First-principles data

ZnSiP2 (zinc silicon phosphide) in Pna2_1 by r²SCAN -> E_onset (α = 10 μm⁻¹) 2.965 eV, reflectivity at 589 nm 30.71 %, refractive index at a wavelength of 589 nm 3.486, imaginary refractive index (589 nm) 0.001, refractive index at a wavelength of 193 nm 1.755, imaginary refractive index (193 nm) 2.745; vs expt.: ZnSiP2 (I-42d): refractive index 3.06 (at 900 nm, in the basal plane, 300 K)